Simulation summary

formula; symmetry; theory; remark; highest zone-center phonon [cm⁻¹]
Co4Al3Fe; P4/mmm; EAM (force field); without LO-TO splitting; 360
NbTa; Pm-3m; GGA-PBE; without LO-TO splitting; 189